[r²SCAN+rVV10] β-Si3N4(0001) with 6.0 NH2 and 6.0 NH per nm², loss peak (mostly the bend of NH bonded to two Si) in the infrared difference spectrum (after less before, reacting groups only, field normal to the surface, 20 cm-1 line width) of the step N-H* + B2H6 → N-B2H5* + H2, 1.5 nm² cell (remark: such values missed their lab check in r2SCAN+rVV10; the product may have lower forms): harmonic wavenumber = 1219 cm^-1
[r2SCAN meta-GGA] near-interfacial oxygen vacancy in the SiO₂/GaN(11̄00) system, 0.7 Å into the amorphous SiO2 from interface 1, total charge 0, reaction: the O vacancy + H2 → 2 H on its cations (remark: one path at one site in one model; an end point may not be fully relaxed; the path dips below its end; the end differs between HSE06 and r2SCAN; not checked against measurements): reaction energy = 0.98 eV
[BEEF-vdW on rescaled rev-vdW-DF2 geometries] boron in-diffusion at the Al-terminated (001) surface of θ-CuAl₂, B areal density 1.4 nm⁻², from the energetically preferred site in the top 2.15 Å to that 2.15–5 Å below the surface (remark: not checked against measurements): effective barrier for the overall process, ZPE not included = 0.34 eV
[r²SCAN+rVV10 on r²SCAN geometries] TaN (space group P-6m2), cleavage through a sheet of F on N sites in the (10-10) plane, WC-type structure, 2.95 F per nm² or 1 per 4 primitive cells of the plane, neutral cell, cut between atomic planes 1.70 Å apart, with N outermost on one side and Ta on the other (remark: not checked against measurements; r2SCAN probably overstates the clean faces' magnetism): change in rigid work of separation per F atom relative to the pure crystal = -5.70 eV, critical stress σc for rigid cleavage, estimated at the r²SCAN peak-stress opening = 47.9 GPa, relative change in cohesive strength vs. the pure crystal (estimated at the r2SCAN peak-stress separation) = -26.3 %
[ωB97X-D3(BJ)] transition state of the gas-phase protolysis Ru(CH2CHCH2)2(cod) + CH3OH → Ru(CH2CHCH2)(CH3O)(cod) + CH3CHCH2, singlet path; cod: 1,5-cyclooctadiene: Ru-C distance (breaking bond) = 2.45 Å, MBO(Ru–C) for the breaking bond = 0.64, H-O distance (breaking bond) = 1.29 Å, MBO(H–O) for the breaking bond = 0.32, distance between the Ru and O atoms of the bond being made = 2.11 Å, Mayer bond order (MBO) of the Ru–O bond being formed = 0.40
[HSE06 hybrid DFT] 4H-silicon carbide, B_C–Be_Si center, 4H polytype, charge 0, spin 1/2, on the hexagonal site of Si and the quasi-cubic site of C, about Cs symmetry, nucleus: Si with 4 C at 1.86 to 1.90 Å, 3.68 Å from the atom with the most spin, mean of 2 alike (remark: this charge is never the stable one; probably depends on the cell's size; the isotropic part lacks core polarization): eigenvalue of A(²⁹Si) closest to zero = 9.67 MHz, intermediate-magnitude principal value of the ²⁹Si hyperfine tensor = 11.5 MHz, largest-magnitude principal component of A(²⁹Si) = 11.7 MHz
[transition-state theory on r²SCAN+rVV10 with PBEsol's prefactor] a single Ni adatom at a B step (with a triangular microfacet) of Zr(0001) (remark: this method missed its lab check on barriers; the adatom is metastable, as it's lower once it enters or rearranges the surface; the slab's magnetism may be an artefact): terrace site-to-site jump frequency per path at 25 °C = 5.6e+09 s⁻¹, terrace site-to-site jump frequency per path at 100 °C = 2e+10 s⁻¹, terrace site-to-site jump frequency per path at 250 °C = 8.9e+10 s⁻¹
[ωB97M-V with measured sublimation enthalpies] reaction Cu(hfac)(cod)(g) + 11/4 O2(g) → Cu(s) + cod(g) + 5/4 CF4(g) + 15/4 CO2(g) + HF(g), cod: 1,5-cyclooctadiene, hfac: hexafluoroacetylacetonate (remark: this method missed its lab check): ΔHr at 298 K = -13.13 eV
[PBE0-D3(BJ)/SMD//B3LYP-D4] Si-H bond breaking of SiH(CH₃)₂-H, modeling H-rich SiC or SiCO, by HF₂⁻ in aqueous medium, direct mechanism with no adduct intermediate, 3 additional explicit waters, etchant concentration 1 mol/L (remark: this method missed its lab check; the change with temperature is unreliable): log10 of the per-bond transition state theory rate in s⁻¹ at 80 °C in 1 M etchant = -1.1
[binary-encounter-Bethe (BEB) theory on Hartree-Fock orbitals with an ωB97M-V threshold] gaseous SeCl(NEt2), name: chloro(diethylamido)selenium (remark: not checked against measurements): electron-impact TICS at 10 eV = 0.350 Å², electron-impact TICS at 12 eV = 0.990 Å², electron-impact TICS at 15 eV = 2.81 Å², electron-impact TICS at 20 eV = 7.12 Å², electron-impact TICS at 30 eV = 13.4 Å², electron-impact TICS at 50 eV = 18.6 Å²
[r²SCAN+rVV10] clean (101̄0) surface of AlN, C atom (bonded to H and 2 C, and to Al of the surface; C-C 1.41 to 1.48 Å, C-surface Al 2.31 Å) of adsorbed Pt(MeCp)Me3 (with a ligand detached from its metal), 1.08 nm⁻² coverage (remark: partly dissociated, with a bond stretched by over 18%): C-H bond distance = 1.10 Å, height relative to the topmost heavy atom of the surface before adsorption = 1.9 Å
[B2GP-PLYP-D3(BJ)//ωB97X-D3(BJ)] the gas-phase dissociative ionization e⁻ + HfMe(NMe2)2 → HfMe(NMe2) + NMe2⁺ (rearranged) + 2 e⁻ (remark: not checked against measurements; the spin-orbit correction may lower a closed shell slightly too much): thermochemical threshold at 0 K = 9.64 eV